DFT-r2SCAN predicts that monoclinic K2MoO4 (No. 12) has an elastic stiffness constant C11 of 63.0 GPa, an elastic stiffness constant C12 of 20.6 GPa, an elastic stiffness constant C13 of 21.1 GPa, an elastic stiffness constant C22 of 50.8 GPa, an elastic stiffness constant C23 of 14.4 GPa and an elastic stiffness constant C33 of 75.4 GPa.
DFT-r2SCAN gives tetragonal BaPdGe2Si (No. 107) an elastic stiffness constant C11 of 126 GPa, an elastic stiffness constant C12 of 57.9 GPa, an elastic stiffness constant C13 of 56.4 GPa, an elastic stiffness constant C33 of 127 GPa, an elastic stiffness constant C44 of 50.0 GPa and an elastic stiffness constant C66 of 42.7 GPa.
DFT-r2SCAN gives monoclinic La7NiPt4 (No. 8) an elastic stiffness constant C44 of 5.4 GPa, an elastic stiffness constant C55 of 13.2 GPa, an elastic stiffness constant C66 of 22.5 GPa, an elastic stiffness constant C15 of -1.8 GPa, an elastic stiffness constant C25 of 2.9 GPa and an elastic stiffness constant C35 of 3.2 GPa.
DFT-r2SCAN predicts that LaV3O9 (P21/m) has an elastic stiffness constant C46 of -15.4 GPa.
DFT-r2SCAN predicts that orthorhombic Sr3O2(AsO4) (No. 36) has an elastic stiffness constant C11 of 108 GPa, an elastic stiffness constant C12 of 33.5 GPa, an elastic stiffness constant C13 of 51.3 GPa, an elastic stiffness constant C22 of 82.9 GPa, an elastic stiffness constant C23 of 50.0 GPa and an elastic stiffness constant C33 of 107 GPa.
r2SCAN+rVV10 predicts that NbTeI3 (P2/c) has an elastic stiffness constant C44 of 2.9 GPa, an elastic stiffness constant C55 of 8.8 GPa, an elastic stiffness constant C66 of 1.9 GPa, an elastic stiffness constant C15 of -1.5 GPa, an elastic stiffness constant C25 of 1.0 GPa and an elastic stiffness constant C35 of -5.5 GPa.
DFT-r2SCAN predicts that monoclinic RbBa2(N3)5 (No. 13) has an elastic stiffness constant C46 of 2.2 GPa.
r2SCAN+rVV10 gives triclinic C6H8GdNO9S (No. 2) an elastic stiffness constant C11 of 72.2 GPa, an elastic stiffness constant C12 of 15.0 GPa, an elastic stiffness constant C13 of 23.5 GPa, an elastic stiffness constant C22 of 58.7 GPa, an elastic stiffness constant C23 of 9.7 GPa and an elastic stiffness constant C33 of 34.0 GPa.